Task: estimate the PBEsol+DMFT result for TaNbI6Br2 in C2.
Answer: largest long-lived d-shell local moment in the paramagnetic state 0.035 Bohr magnetons and max. instantaneous d moment 1.615 Bohr magnetons

Q: What does PBEsol+DMFT give for LuScMn2Fe2C4 in C2?
A: The largest long-lived d-shell local moment in the paramagnetic state is 0.241 Bohr magnetons, the max. instantaneous d moment is 1.859 Bohr magnetons and the m*/m_band is 1.237.